First-principles data

CdMg2Zr (P4/mmm, tetragonal) was studied in PET-MAD-S 1.6 (machine-learned potential), where its minimum optical phonon frequency ω_min at the Γ point (imaginary modes negative) equals 102.5 cm^-1.